Calculated properties

Crystal & System & Theory & Remark & Result \\
\hline
Al3Sc thermal ALD on Al/Sc-terminated Al3Sc(111) using sequential pulses of Sc(acac)3, Al(CH3)3 and H2 & doses: 10 Pa for 2 s then 100 Pa for 10 s then 100 Pa for 10 s, with 5 s purges, acac: acetylacetonate & a mean-field microkinetic model on rev-vdW-DF2 (worse than guessing on published processes) & this model missed its lab check; the model has no sink for the precursor's carbon, so any that stays limits growth; saturation is unsure, as dense layers rebuild the surface; no growth of Al3Sc, with solid Sc2O3 favoured; that may be false, as this functional puts deposition too far uphill & net Al growth per cycle (100 °C) 0.00 atoms/nm²; net Sc growth per cycle (100 °C) 0.00 atoms/nm² \\
thermal ALD of Al3Ti on Al-terminated Al3Ti(110) from Ti(N(CH3)2)3Cp, then Al(N(CH3)2)3, then H2 & doses: 10 Pa for 2 s then 100 Pa for 10 s then 100 Pa for 10 s, with 5 s purges & a mean-field microkinetic model on rev-vdW-DF2 (worse than guessing on published processes) & this model missed its lab check; the model has no sink for the precursor's carbon, so any that stays limits growth; saturation is unsure, as dense layers rebuild the surface; no growth of Al3Ti, with solid AlN favoured; that may be false, as this functional puts deposition too far uphill; not yet steady & net Al growth per cycle (200 °C) 0.077 atoms/nm²; net Ti growth per cycle (200 °C) 0.00 atoms/nm²; net Al growth per cycle (300 °C) -0.0066 atoms/nm²; net Ti growth per cycle (300 °C) 0.00 atoms/nm²; net Al growth per cycle (400 °C) 0.22 atoms/nm²; net Ti growth per cycle (400 °C) 0.00 atoms/nm² \\
thermal ALD of CoAl on Al/Co-terminated CoAl(110) from Co(iPr-dad)2, then Al(N(CH3)2)3, then H2 & doses: 10 Pa for 2 s then 100 Pa for 10 s then 100 Pa for 10 s, with 5 s purges, iPr-dad: 1,4-diisopropyl-1,4-diazabutadiene & a mean-field microkinetic model on rev-vdW-DF2 (worse than guessing on published processes) & this model missed its lab check; the model has no sink for the precursor's carbon, so any that stays limits growth; no growth of CoAl, with solid AlN favoured; that may be false, as this functional puts deposition too far uphill; not yet steady & net Al growth per cycle (200 °C) 0.87 atoms/nm²; net Co growth per cycle (200 °C) 0.00 atoms/nm² \\
thermal ALD of TiAl on Al-terminated γ-TiAl(110) from TiCl4, then AlH3(N(CH3)3) & doses: 10 Pa for 2 s then 100 Pa for 10 s, with 5 s purges & a mean-field microkinetic model on r2SCAN+rVV10//rev-vdW-DF2 (worse than guessing on published processes) & this model missed its lab check; some by-products' volatility is assumed; saturation is unsure, as dense layers rebuild the surface; the slab's lower magnetic state isn't used; growth, off the film's composition; the co-reactant alone keeps depositing its own metal; the outcome rests on a by-product's vapour pressure, which is very unsure & net Al growth per cycle (200 °C) 0.85 atoms/nm²; net Ti growth per cycle (200 °C) 0.28 atoms/nm² \\
thermal ALD of IrAl on Al/Ir-terminated IrAl(110) from Ir(acac)(CO)2, then Al(N(CH3)2)3, then H2 & doses: 10 Pa for 2 s then 100 Pa for 10 s then 100 Pa for 10 s, with 5 s purges, acac: acetylacetonate & a mean-field microkinetic model on rev-vdW-DF2 (worse than guessing on published processes) & this model missed its lab check; growth from the precursor alone may be false; the model has no sink for the precursor's carbon, so any that stays limits growth; no growth of IrAl, with solid Al2O3 favoured; that may be false, as this functional puts deposition too far uphill; a gap in growth may be false, as a full layer can jam in the model & net Al growth per cycle (400 °C) 0.067 atoms/nm²; net Ir growth per cycle (400 °C) 0.067 atoms/nm² \\
RhAl deposition on RhAl(110) (Al/Rh termination) by thermal ALD with successive [RhCl(PF3)2]2, Al(CH3)2Cl and H2 exposures & doses: 10 Pa for 2 s then 100 Pa for 10 s then 100 Pa for 10 s, with 5 s purges & a mean-field microkinetic model on optB88-vdW//rev-vdW-DF2 (worse than guessing on published processes) & this model missed its lab check; growth from the precursor alone may be false; self-limited growth & net Al growth per cycle (100 °C) 4.9 atoms/nm²; net Rh growth per cycle (100 °C) 5.4 atoms/nm² \\
thermal ALD of RuAl on Al-terminated RuAl(100) from Ru(acac)3, then Al(N(CH3)2)3, then H2 & doses: 10 Pa for 2 s then 100 Pa for 10 s then 100 Pa for 10 s, with 5 s purges, acac: acetylacetonate & a mean-field microkinetic model on rev-vdW-DF2 (worse than guessing on published processes) & this model missed its lab check; the model has no sink for the precursor's carbon, so any that stays limits growth; saturation is unsure, as dense layers rebuild the surface; by-products leave only because the model's crowding weakens their binding; the cycles deposit an excess of the co-reactant's metal, with solid Al2O3 favoured; the co-reactant alone keeps depositing its own metal & net Al growth per cycle (400 °C) 1.3 atoms/nm²; net Ru growth per cycle (400 °C) 0.14 atoms/nm² \\
thermal ALD of CuAl2 on Al-terminated θ-CuAl2(001) from [Cu(iPr-amd)]2, then Al(CH3)2Cl, then H2 & doses: 10 Pa for 2 s then 100 Pa for 10 s then 100 Pa for 10 s, with 5 s purges, iPr-amd: N,N'-diisopropylacetamidinate & a mean-field microkinetic model on RPBE//rev-vdW-DF2 (worse than guessing on published processes) & this model missed its lab check; the precursor already loosens a ligand as it lands; the model has no sink for the precursor's carbon, so any that stays limits growth; saturation is unsure, as dense layers rebuild the surface; no growth of CuAl2, with solid C favoured; that may be false, as this functional puts deposition too far uphill; not yet steady & net Al growth per cycle (100 °C) 0.00 atoms/nm²; net Cu growth per cycle (100 °C) 0.00 atoms/nm²; net Al growth per cycle (200 °C) 0.0063 atoms/nm²; net Cu growth per cycle (200 °C) 0.0090 atoms/nm² \\